Formula; Space group; System; Functional; Remark; Result
BaSrMnVO6; F-43m; -; PBEsol+DMFT; -; "largest long-lived d-shell local moment in the paramagnetic state 2.880 μB; largest unscreened (instantaneous) d-shell local moment 3.079 μB"
Fe2Pd; P-3m1; same cell size and shape as Fe2Ni; PBEsol+DMFT; -; "largest long-lived d-shell local moment in the paramagnetic state 2.389 μB; largest unscreened (instantaneous) d-shell local moment 2.648 μB"
TaCo4Al5; P4/mmm; +1% biaxial strain in the (001) plane; PBEsol+DMFT; -; "largest long-lived d-shell local moment in the paramagnetic state 0.201 μB; largest unscreened (instantaneous) d-shell local moment 1.330 μB; quasiparticle mass renormalization 1.362"
FeGeO2; P4/nmm; -; PBEsol+DMFT; not the ground state; "largest long-lived d-shell local moment in the paramagnetic state 3.816 μB; largest unscreened (instantaneous) d-shell local moment 3.845 μB"
TiFe6Ge4Si2; P6/mmm; +1.5% uniaxial strain parallel to [1-100]; PBEsol+DMFT; -; "largest long-lived d-shell local moment in the paramagnetic state 0.907 μB; largest unscreened (instantaneous) d-shell local moment 1.876 μB; quasiparticle mass renormalization 2.161"
Sc3HfCo4; Pmmm; ε_biax = +1.5% in the (001) plane, all other strains zero; PBEsol+DMFT; -; "largest long-lived d-shell local moment in the paramagnetic state 0.292 μB; largest unscreened (instantaneous) d-shell local moment 1.437 μB; quasiparticle mass renormalization 1.549"
quaternary Heusler CrFeCoGe; F-43m; -0.8% biaxial strain in the (001) plane; PBEsol+DMFT; -; "largest long-lived d-shell local moment in the paramagnetic state 2.195 μB; largest unscreened (instantaneous) d-shell local moment 2.777 μB"
TiNiSi-type MnCoGe; -; strained +2.25% in shear between [100] and [001]; PBEsol+DMFT; -; "largest long-lived d-shell local moment in the paramagnetic state 3.000 μB; largest unscreened (instantaneous) d-shell local moment 3.275 μB"
Mn6FeCo5; Immm; -; PBEsol+DMFT; -; "largest long-lived d-shell local moment in the paramagnetic state 3.013 μB; largest unscreened (instantaneous) d-shell local moment 3.305 μB"
Fe3Pt2Pd5; P4/mmm; -; PBEsol+DMFT; -; "largest long-lived d-shell local moment in the paramagnetic state 2.866 μB; largest unscreened (instantaneous) d-shell local moment 3.012 μB"
CsCrTe2; R3m; -1% biaxial strain in the (0001) plane; PBEsol+DMFT; -; "largest long-lived d-shell local moment in the paramagnetic state 3.368 μB; largest unscreened (instantaneous) d-shell local moment 3.567 μB"
Fe2Ru9Cu; P4/mmm; ε_biax = +1.5% in the (001) plane; PBEsol+DMFT; -; "largest long-lived d-shell local moment in the paramagnetic state 0.714 μB; largest unscreened (instantaneous) d-shell local moment 2.025 μB; quasiparticle mass renormalization 1.454"
RhCoZnAl; F-43m; -; PBEsol+DMFT; -; "largest long-lived d-shell local moment in the paramagnetic state 0.225 μB; largest unscreened (instantaneous) d-shell local moment 1.369 μB; quasiparticle mass renormalization 1.447"
VSn; I4/mmm; -; PBEsol+DMFT; -; "largest long-lived d-shell local moment in the paramagnetic state 0.321 μB; largest unscreened (instantaneous) d-shell local moment 1.926 μB; quasiparticle mass renormalization 1.324"
Fe5In; P4/mmm; -; PBEsol+DMFT; -; "largest long-lived d-shell local moment in the paramagnetic state 1.955 μB; largest unscreened (instantaneous) d-shell local moment 2.418 μB"
W4Fe; I4/m; -; PBEsol+DMFT; -; "largest long-lived d-shell local moment in the paramagnetic state 1.674 μB; largest unscreened (instantaneous) d-shell local moment 2.249 μB"
SmCoSi; P4/nmm; -; PBEsol+DMFT; -; "largest long-lived d-shell local moment in the paramagnetic state 0.199 μB; largest unscreened (instantaneous) d-shell local moment 1.392 μB; quasiparticle mass renormalization 1.207"
RuNi2Ga; P4/mmm; -; PBEsol+DMFT; -; "largest long-lived d-shell local moment in the paramagnetic state 0.265 μB; largest unscreened (instantaneous) d-shell local moment 1.498 μB; quasiparticle mass renormalization 1.631"
Ti5Si; R32; -; PBEsol+DMFT; -; "largest long-lived d-shell local moment in the paramagnetic state 0.175 μB; largest unscreened (instantaneous) d-shell local moment 1.667 μB; quasiparticle mass renormalization 1.203"
O3-cobalt(IV) oxide; -; -; PBEsol+DMFT; -; "largest long-lived d-shell local moment in the paramagnetic state 0.657 μB; largest unscreened (instantaneous) d-shell local moment 1.559 μB; quasiparticle mass renormalization 1.906"
WNi2Si3; Pmc21; ε_biax = +1.5% in the (100) plane; PBEsol+DMFT; -; "largest long-lived d-shell local moment in the paramagnetic state 0.017 μB; largest unscreened (instantaneous) d-shell local moment 0.983 μB; quasiparticle mass renormalization 1.082"
FeNi4In5; P4/mmm; -; PBEsol+DMFT; -; "largest long-lived d-shell local moment in the paramagnetic state 1.672 μB; largest unscreened (instantaneous) d-shell local moment 2.195 μB; quasiparticle mass renormalization 2.675"
Sr4Ni3Sb; Pmm2; -; PBEsol+DMFT; -; "largest long-lived d-shell local moment in the paramagnetic state 0.122 μB; largest unscreened (instantaneous) d-shell local moment 0.926 μB; quasiparticle mass renormalization 1.367"
Mo3Pt3Co2; Pmm2; strained +3% in shear between [001] and [100]; PBEsol+DMFT; -; "largest long-lived d-shell local moment in the paramagnetic state 0.752 μB; largest unscreened (instantaneous) d-shell local moment 1.778 μB; quasiparticle mass renormalization 1.724"